Within r2SCAN, Na10Li18Si7O28 (P1) is found to have a D_calc of 2.51 g/cc, an E_compound − E_competing phases of 49 meV atom⁻¹ and a cohesion energy of 4.83 eV/atom.